1. V2Pd9Al [P4/mmm]: DFT-r2SCAN maximum spin moment within an atomic sphere 1.67 μ_B